Compound & Symmetry & Case & Theory & Longest distance from N to its first shell of neighbours [Å] & Change in volume [%] \\
\hline
boron nitride & Fmm2 & under 4 GPa pressure & rev-vdW-DF2 & 1.445 & -7.701 \\